Q: What does TM give for V3Ta2Al (P4/mmm, #123)?
A: The E_f is -0.1 eV per atom.